Simulation summary

crystal	system	functional	remark	Ga 1s XPS binding energy shift (initial-state approximation) referenced to the mean of all Ga sites in the defect-free film [eV]	Ga 1s binding energy shift without final-state effects, relative to the same atom in the absence of the defect [eV]
low-density amorphous InGaZnO4 (4.75 g/cm³)	Ga atom (bonded to 4 O; 3.12 Å from the defect) at an O vacancy holding one H (charge -1; as H on metal; the missing O was bonded to 2 In and 1 Ga; nearest metals Ga at 1.9 Å, In at 2.0 Å, In at 2.2 Å, Zn at 3.3 Å and Zn at 3.4 Å)	DFT (r2SCAN)	not checked against measurements; a learned potential made the glass; the structure isn't a minimum in HSE06; metals trap two of the electrons, and in HSE06 such forms are almost never as stable as charge +1; without the cell's charged background, about 0.2 eV higher per unit of positive charge; with the core hole its sign may differ	0.06	0.16